DFT results

* ThCr2Si2-type ScCo2Si2: r2SCAN net magnetic moment 0.0 μB/atom
* monoclinic KBa3MgSb3 [No. 6]: HSE06 net magnetic moment 0.0 μB/atom
* monoclinic CoBrCl [No. 9]: r2SCAN net magnetic moment 0.0 μB/atom
* cubic KLi2P [No. 225]: r2SCAN net magnetic moment 0.0 μB/atom
* MnZrSe3 [Fddd]: r2SCAN net magnetic moment 0.0 μB/atom
* trigonal NiPtAl [No. 164]: r2SCAN net magnetic moment 0.0 μB/atom
* orthorhombic Ca2BN2F [No. 62]: r2SCAN net magnetic moment 0.0 μB/atom
* monoclinic AgCuF4 [No. 14]: r2SCANh net magnetic moment 0.0 μB/atom